PBEsol on HSE06 geometries gives a N–Y defect pair (N_O–Y_Hf) in monoclinic hafnium dioxide (P21/c, #14) (charge +3, spin 1/2, on the O site with 3 Hf at a mean 2.08 Å, about C1 symmetry, nucleus: O with 1 N at 1.36 Å and 3 Hf at 2.26 to 2.36 Å, 1.36 Å from the atom with the most spin) an isotropic part of the ¹⁷O hyperfine tensor of -6.05 MHz, an A_dip(¹⁷O) (A∥ = A_iso + 2A_dip) of -22.0 MHz, a ¹⁷O quadrupolar coupling constant CQ of -11.3 MHz and a ∫(ρ↑ − ρ↓) dV over the atom's Voronoi cell of 0.123 electrons.
HSE predicts that a Sr–vacancy defect pair (Sr_Zr–V_O) in monoclinic zirconium oxide (P21/c, #14) (charge -1, spin 1/2, on the O site with 3 Zr at a mean 2.09 Å, about C1 symmetry, nucleus: O with 4 Zr at 2.17 to 2.30 Å, 2.18 Å from the atom with the most spin) has an isotropic part of the ¹⁷O hyperfine tensor of -23.2 MHz, an A_dip(¹⁷O) (A∥ = A_iso + 2A_dip) of -2.13 MHz, a ¹⁷O quadrupolar coupling constant CQ of -0.92 MHz, a quadrupole asymmetry parameter of 0.39, a ∫(ρ↑ − ρ↓) dV over the atom's Voronoi cell of 0.017 electrons and a s-orbital spin population in the atom's PAW sphere of 0.003 electrons.